Simulation summary

r2SCAN run on Y3BiTa2O12 (space group P2/c, monoclinic), partner: Ag(111) finished: work of adhesion at the interface with Ag(111) calculated with the r2SCAN functional = 0.64 J m⁻², wetting ratio Wad/2γ with Ag(111) (r²SCAN) = 0.35
r2SCAN+rVV10 run on Im-3m W(100) on Pm-3m ZrRu(100), fit 4 finished: ideal work of separation = 6.65 J m⁻², minimum atom–atom distance between film and substrate = 2.77 Å, Φ(W) − Φ(ZrRu) = 0.0814 eV
r2SCAN+rVV10 run on Fm-3m platinum (111) on P3121 gallium arsenate (01-12) finished: minimum atom–atom distance between film and substrate = 2.02 Å
G₀W₀@HSE06 run on NH4NaLi2Lu3Be2F17 (space group R3, rhombohedral), start: HSE06 finished: min. Eg^dir (G0W0, HSE06 start) = 11.82 eV, excess of the smallest direct quasiparticle bandgap over the fundamental one in one-shot GW from HSE06 = 0.13 eV
r2SCAN+rVV10 with HSE06 band edges run on F-43m gallium arsenide (100) with an I-42d zinc germanium arsenide (100) overlayer, coincidence cell 2 finished: VBO (ZnGeAs2 relative to GaAs) = 0.0951 eV, CBO (ZnGeAs2 relative to GaAs) = -0.190 eV
r2SCAN+rVV10 run on Fm-3m Co2MnSi (110) on P63/m silicon nitride (10-10) finished: minimum atom–atom distance between film and substrate = 2.06 Å, potential step due to the interface dipole = -0.687 eV
r2SCAN+rVV10 with HSE06 band edges run on Imma zinc orthostannate (010) [spinel (110)] with a P21/c arsenic trisulfide (010) overlayer finished: VBO (As2S3 relative to Zn2SnO4) = 0.933 eV, CBO (As2S3 relative to Zn2SnO4) = 0.822 eV
r2SCAN+rVV10 with HSE06 band edges run on P4/nmm lanthanum fluorosulfide (001) with a Fm-3m calcium sulfide (100) overlayer finished: VBO (CaS relative to LaSF) = 0.289 eV, CBO (CaS relative to LaSF) = 1.33 eV
r2SCAN+rVV10 run on Fm-3m potassium bromide (110) on P212121 rubidium pentasulfide (001), coincidence cell 2 finished: ideal work of separation = 0.256 J m⁻², minimum atom–atom distance between film and substrate = 3.28 Å, potential step due to the interface dipole = -0.0610 eV
r2SCAN+rVV10 with HSE06 band edges run on I4/mcm KInTe2 (110) with a P63mc indium nitride (0001)A overlayer finished: VBO (InN relative to KInTe2) = -0.204 eV, CBO (InN relative to KInTe2) = -1.13 eV
HSE06 + spin-orbit coupling run on InAs0.75Sb0.25/In0.125Al0.875Sb interface, pseudomorphic on In0.125Al0.875Sb(001) (remark: a layer has next to no gap) finished: CBO (In0.125Al0.875Sb relative to InAs0.75Sb0.25) = 1.44 eV, VBO (InAs0.75Sb0.25 relative to In0.125Al0.875Sb) = 0.00775 eV, theoretical bandgap of InAs0.75Sb0.25 = 0.0360 eV, theoretical bandgap of In0.125Al0.875Sb = 1.49 eV
r2SCAN+rVV10 run on monolayer MoSe2 on 1T-TaS2 finished: work of separation without relaxation = 0.357 J m⁻², out-of-plane spacing between the 2D layer and the electrode = 3.17 Å, contact work function = 5.20 eV, change in vacuum level upon adsorption of the 2D material = -0.148 eV
r2SCAN+rVV10 run on P-3m1 dititanium oxide (0001) on Fd-3m carbon (111) finished: minimum atom–atom distance between film and substrate = 2.08 Å
r2SCAN with hybrid band edges run on 4H-SiC/a-Ta2O5 interface (remark: a learned potential made the glass; this method failed a lab check: barrier for electrons) finished: CBO (Ta2O5 relative to 4H-SiC) = 0.463 eV
r2SCAN+rVV10 run on Fd-3m LaPt2 (100) on Fm-3m barium oxide (100) (remark: this method failed a lab check: work of separation) finished: ideal work of separation = 1.41 J m⁻²
r2SCAN run on ordered In0.5Al0.5N(1 2 0) surface (space group Pna21, orthorhombic) finished: surface formation energy = 1.87 J m⁻²